Calculations on lithium niobate-type zinc metagermanate with PBEsol, with HSE06's band energies yield an electron weighted mobility μw (mobility × DOS mass^(3/2)) of 38 cm²/Vs and a c-axis electron mobility of 250 cm²/Vs.
With PBEsol, with HSE06's band energies, we obtain for LaZnPO (P4/nmm) an electron weighted mobility μw (mobility × DOS mass^(3/2)) of 32 cm²/Vs and an electron mobility along the c axis of a tetragonal, trigonal or hexagonal crystal of 65 cm²/Vs.
Calculations on ordered Mg0.5Zn0.5S (P-4m2) with PBEsol, with HSE06's band energies yield an electron weighted mobility μw (mobility × DOS mass^(3/2)) of 34 cm²/Vs and a c-axis electron mobility of 300 cm²/Vs.
With PBEsol, with HSE06's band energies, we obtain for CaZn2As2 (P-3m1) an electron weighted mobility μw (mobility × DOS mass^(3/2)) of 120 cm²/Vs and an electron mobility along the c axis of a tetragonal, trigonal or hexagonal crystal of 47 cm²/Vs.
Calculations on calcite lutetium borate with PBEsol, with HSE06's band energies yield an electron weighted mobility μw (mobility × DOS mass^(3/2)) of 18 cm²/Vs and an electron mobility along the c axis of a tetragonal, trigonal or hexagonal crystal of 54 cm²/Vs.
With PBEsol, with HSE06's band energies, we obtain for GaAlN2 (P3m1) an electron weighted mobility μw (mobility × DOS mass^(3/2)) of 130 cm²/Vs.
Calculations on AgAlCd2Te4 (I-42m) with PBEsol, with HSE06's band energies yield an electron weighted mobility μw (mobility × DOS mass^(3/2)) of 45 cm²/Vs and a c-axis electron mobility of 1000 cm²/Vs.
Calculations on Y2O2Se (yttrium oxyselenide) (P-3m1) with PBEsol, with HSE06's band energies yield an electron weighted mobility μw (mobility × DOS mass^(3/2)) of 51 cm²/Vs, a product of the hole mobility and the 3/2 power of the relative DOS effective mass of 30 cm²/Vs, a hole mobility perpendicular to the c axis in a tetragonal, trigonal or hexagonal crystal of 45 cm²/Vs, an electron mobility along the c axis of a tetragonal, trigonal or hexagonal crystal of 46 cm²/Vs and an ambipolar electron-hole mobility of 39.3 cm²/Vs.
With PBEsol, with HSE06's band energies, we obtain for BaZnO2 (barium zincate) (P3121) an electron weighted mobility μw (mobility × DOS mass^(3/2)) of 16 cm²/Vs and an electron mobility along the c axis of a tetragonal, trigonal or hexagonal crystal of 72 cm²/Vs.
With PBEsol, with HSE06's band energies, we obtain for AlGeO3 (P-31m) an electron weighted mobility μw (mobility × DOS mass^(3/2)) of 45 cm²/Vs and an electron mobility along the c axis of a tetragonal, trigonal or hexagonal crystal of 140 cm²/Vs.
Calculations on calcite-type scandium borate with PBEsol, with HSE06's band energies yield an electron weighted mobility μw (mobility × DOS mass^(3/2)) of 100 cm²/Vs and an electron mobility along the c axis of a tetragonal, trigonal or hexagonal crystal of 20 cm²/Vs.
With PBEsol, with HSE06's band energies, we obtain for stannite CuZn2GaSe4 (I-42m) an electron weighted mobility μw (mobility × DOS mass^(3/2)) of 56 cm²/Vs, a product of the hole mobility and the 3/2 power of the relative DOS effective mass of 61 cm²/Vs, a hole mobility perpendicular to the c axis in a tetragonal, trigonal or hexagonal crystal of 80 cm²/Vs, an electron mobility along the c axis of a tetragonal, trigonal or hexagonal crystal of 1200 cm²/Vs and an ambipolar electron-hole mobility of 171 cm²/Vs.
With PBEsol, with HSE06's band energies, we obtain for BaCeN2 (P63/mmc) an electron weighted mobility μw (mobility × DOS mass^(3/2)) of 120 cm²/Vs, a product of the hole mobility and the 3/2 power of the relative DOS effective mass of 89 cm²/Vs, a hole mobility perpendicular to the c axis in a tetragonal, trigonal or hexagonal crystal of 56 cm²/Vs, an electron mobility along the c axis of a tetragonal, trigonal or hexagonal crystal of 100 cm²/Vs and an ambipolar electron-hole mobility of 72 cm²/Vs.
Calculations on BeO4Zn3 (I-42m) with PBEsol, with HSE06's band energies yield an electron weighted mobility μw (mobility × DOS mass^(3/2)) of 42 cm²/Vs and an electron mobility along the c axis of a tetragonal, trigonal or hexagonal crystal of 240 cm²/Vs.
With PBEsol, with HSE06's band energies, we obtain for SSe2TeZn4 (I-42m) an electron weighted mobility μw (mobility × DOS mass^(3/2)) of 40 cm²/Vs and an electron mobility along the c axis of a tetragonal, trigonal or hexagonal crystal of 710 cm²/Vs.
With PBEsol, with HSE06's band energies, we obtain for BaO4Sn3 (P-62c) an electron weighted mobility μw (mobility × DOS mass^(3/2)) of 21 cm²/Vs and an electron mobility along the c axis of a tetragonal, trigonal or hexagonal crystal of 32 cm²/Vs.